Computed values

Crystal	System	Method	Remark	Result
near-interfacial V_O defect with one N atom added, a-SiO2 on a-InGaZnO4	1.3 Å into the a-InGaZnO4 from interface 1	TASK	one site in one model; a metastable level in HSE06; the glass itself may hold the carrier; includes a wider rearrangement of the stack; the same calculation in HSE06 missed its lab check	ε(+2/+1) − E_VBM, a-InGaZnO4 0.87 eV
missing O atom with 2 H atoms added, near the boundary of amorphous Al2O3 on amorphous InGaZnO4	1.2 Å into the a-Al2O3 from interface 1	TASK	one site in one model; a metastable level in HSE06; the passivant doesn't stay bonded at the defect; includes a wider rearrangement of the stack; an unsure charge correction; its depth differs with its charge; the same calculation in HSE06 missed its lab check	ε(+4/+3) − E_VBM, a-InGaZnO4 2.45 eV